Simulation summary

## WTe2 (001) grown on AlAs (110)
r²SCAN+rVV10 results
shortest distance across: 3.58 Å
interface dipole: -0.04 eV